Simulation summary

Crystal; System; Functional; Result
gaseous CH2BrI⁻; doublet, in loosely held pieces, anion of: bromoiodomethane; ωB97X-D3(BJ); "Hirshfeld spin population on the Br atom 0.16; Hirshfeld spin population on the I atom 0.01"
gaseous CCl2BrI⁻; doublet, anion of: bromodichloroiodomethane; ωB97X-D3(BJ); "Hirshfeld spin population on the Br atom 0.07; Hirshfeld spin population on the I atom 0.41"
gaseous SbF2Br⁻; doublet, anion of: bromodifluoroantimony; ωB97X-D3(BJ); Hirshfeld spin population on the Br atom 0.05
gaseous SiClBrI2⁻; doublet, anion of: bromochlorodiiodosilane; ωB97X-D3(BJ); "Hirshfeld spin population on the Br atom 0.05; Hirshfeld spin population on each I atom 0.28"